With HSE, we obtain for tetragonal AgGa2AsTe2 in I-4m2, #119 a theoretical band-gap energy of 0.65 eV.
Calculations on rhombohedral AlBAs2 in R3m, #160 (+2% (0001) biaxial strain, out-of-plane dimension fixed) with PBEsol0 yield a theoretical band-gap energy of 1.72 eV.
Calculations on rhombohedral Cu2AgB in R3m, #160 with HISS yield a theoretical band-gap energy of 0.00 eV.
Calculations on tetragonal Cd2SeTe in I-42d, #122 with HSE yield a theoretical band-gap energy of 1.42 eV.